Calculations on ordered Ga₀.₄Al₀.₆N in No. 12 with DFT (PBEsol) yield an atomic volume of 9 Å³ per atom.
Calculations on MgZn₂Te₃ in No. 20 with r2SCAN+rVV10+SOC (remark: doubtful: it includes the strain energy of another functional's geometry) yield an E_f of -0.7 eV per atom.
Calculations on a cadmium substitutional (CdHg) (site 1 of 2) in Hg in No. 194 (Cd doping level: 6.25%) with DFT (PBEsol) yield a calculated gap between the highest occupied and lowest unoccupied levels of 0.000 eV.
With LAK, we obtain for Ag₂In₄AsPTe₄ in No. 21 (remark: doubtful: it includes the strain energy of another functional's geometry) an excess enthalpy over a mechanical mixture of I-4m2 AgIn₂AsTe₂ and I-4m2 AgIn₂PTe₂ of -0.293 meV per atom.
With DFT (PBEsol), we obtain for Ga₂Al₂PSb₂As in No. 25 an atomic volume of 25 Å³ per atom.
With DFT (r2SCAN), we obtain for the (1 0 1) facet of Mg₄NbPd₅ in No. 123 (8.7 Å thin film) a mean density of states in a window of roughly ±0.2 eV centred on E_F of 0.486 states/eV per atom.
With hybrid DFT (HSE06), we obtain for the (11-20) surface of SnGe4Se4Te in R3m (6.0 Å film) a mean nearest-neighbor separation of 2.513 Å, a film thickness (nucleus to nucleus) of 4.242 Å and a minimum atomic pair distance r_min of 2.319 Å.
Calculations on Ta substituting for Zr in Zr2GaSb3 in P-4m2 (1 in 8) with PET-MAD-S 1.6 (machine-learned potential) yield a ΔE_sub of 1.5 eV.
With r2SCAN+rVV10, we obtain for Ti6NiAl2 in P-62m a mean density of states in a window of roughly ±0.4 eV centred on E_F of 1.007 states/eV per atom.
With DFT (r2SCAN), we obtain for the (11-20) facet of ordered ScTe₀.₅Se₀.₅ in No. 194 (9.7 Å thin film) a vacuum work function of 3.2 eV.
With DFT (r2SCAN), we obtain for a neutral hydrogen interstitial (Hᵢ) in ordered Hf₂Sn₀.₅Ge₀.₅ in No. 124 (simulation box of 24 atoms) a mean density of states in a window of roughly ±0.4 eV centred on E_F of 0.382 states/eV per atom.
With sX-LDA, we obtain for a neutral V interstitial in VAl2Cl8 in C2/c (44-atom cell) a calculated maximum bandgap in the neighbourhood of the Fermi energy of 1.780 eV, a calculated gap between the highest occupied and lowest unoccupied levels of 1.780 eV, a cell spin magnetic moment of 11 μ_B and a maximum spin magnetic moment on a single atom of 2.745 μ_B.
Calculations on TiAuIn in No. 63 with DFT (PBEsol) yield an atomic volume of 18 Å³ per atom.
Calculations on the (11-20) facet of 1T-PdSe₂ (5.6 Å thin film) with DFT (PBEsol) yield a specific surface energy of 0.8 J m-2.
Calculations on an antimony substitutional on tin (SbSn) (site 4 of 5) in Sn₅Ge₃Si₄ in No. 156 (Sb doping level: 6.67%) with HSE03 (remark: doubtful: the moment doesn't fit the electron count, so bands are partly filled on this k-mesh) yield a cell spin magnetic moment of 0.506 μ_B and a maximum spin magnetic moment on a single atom of 0.021 μ_B.
Calculations on V₃Rh₂Pt₃ in No. 6 with DFT (r2SCAN) (remark: doubtful) yield an excess enthalpy over a mechanical mixture of Amm2 V₃Rh₅ and Amm2 V₃Pt₅ of -38.35 meV per atom.
Calculations on an aluminum substitutional on tantalum (AlTa) in α-Ta₂C in No. 164 (on 1 of 18 sublattice sites) with OFR2 yield a mean density of states in a window of roughly ±0.4 eV centred on E_F of 0.300 states/eV per atom.
Calculations on a manganese substitutional on bismuth (MnBi) (site 2 of 3) in Bi₂Te in No. 164 (on 1 of 24 sublattice sites) with HSE06+D3(BJ) (remark: doubtful: the moment doesn't fit the electron count, so bands are partly filled on this k-mesh) yield a calculated gap between the highest occupied and lowest unoccupied levels of 0.000 eV, a cell spin magnetic moment of 5.5 μ_B and a maximum spin magnetic moment on a single atom of 4.498 μ_B.
With hybrid DFT (HSE06), we obtain for a hafnium substitutional on zirconium (HfZr) (17-fold site) in Zr₅Ga₃O in No. 193 (on 1 of 20 sublattice sites) (remark: doubtful: it includes the strain energy of another functional's geometry) a ΔE_sub of 0.3 eV.
With DFT (PBEsol), we obtain for Sb substituting for Si (next to 4 Ni, 2 Rh and 4 Si) in RhNiSi2 in P4mm (1 in 16) a ΔE_sub of 1.5 eV.
With DFT (r2SCAN), we obtain for a neutral F vacancy in LiTl2FeF6 in Fm-3m (40-atom cell) a cell spin magnetic moment of 19 μ_B.
With hybrid DFT (HSE06), we obtain for Be₂Zn₂TeSe₃ in No. 6 a calculated electronic band gap of 2.4 eV.
Calculations on Ba₄Pb₂Bi₅ in No. 10 with DFT (PBEsol) yield a mean density of states in a window of roughly ±0.4 eV centred on E_F of 0.499 states/eV per atom, a polycrystalline shear modulus in the Voigt-Reuss-Hill approximation of 15.51 GPa, a Young's modulus (Voigt–Reuss–Hill average) of 40.43 GPa, a highest phonon frequency at q = 0 for the cell used in the calculation of 117.7 cm^-1, a VRH Poisson's ratio of 0.303 and a longitudinal wave velocity of the polycrystalline aggregate of 2.602 km/s.
With MACE-MPA-0 (machine-learned potential), we obtain for HfLi₃AuHg in No. 156 an E_f of -0.2 eV per atom.
With hybrid DFT (HSE06), we obtain for a (110)-oriented film of TiNbVIr (around 13 angstroms thick, outermost iridium swapped out for ruthenium) a mean density of states in a window of roughly ±0.2 eV centred on E_F of 0.671 states/eV per atom.
With r2SCAN+D3(BJ), we obtain for an iodine substitutional on sulfur (IS) (site 4 of 7) in TaW₃S₇Te in No. 156 (on 1 of 28 sublattice sites) a mean density of states in a window of roughly ±0.4 eV centred on E_F of 0.275 states/eV per atom.
With hybrid DFT (HSE06), we obtain for the (0001) facet of RuRh₃ in No. 194 (4.3 Å thin film) a calculated electronic band gap of 0.0 eV.
With PBEsol+SOC, we obtain for ScNi2AsO6 in R3 a maximum spin magnetic moment on a single atom of 1.382 μ_B and a largest single-atom μ_orb (magnitude) of 0.114 μ_B.
With LAK, we obtain for the (1 1 0) facet of half-Heusler ZrPdGe (4.3 Å thin film) a calculated electronic band gap of 0.4 eV.
With DFT (PBEsol), we obtain for a (0001)-oriented film of Li (around 15 angstroms thick, outermost lithium swapped out for magnesium) a mean nearest-neighbor separation of 3.057 Å, a height difference Δz between the highest and lowest atoms of 12.59 Å and a nearest-neighbour separation between a substitutional atom and the host film of 3.081 Å.
Calculations on the (1 0 0) facet of BaAg₂In₂ in No. 129 (9.5 Å thin film) with DFT (PBEsol) (remark: doubtful: the cells may differ in a second way, such as a distortion that only some of them made, so their differences needn't come from the stated change) yield a specific surface energy of 0.7 J m-2.
Calculations on Hf₂VTa₆C₆ in No. 71 with DFT (r2SCAN) yield a net magnetization of 0.1 μB/atom.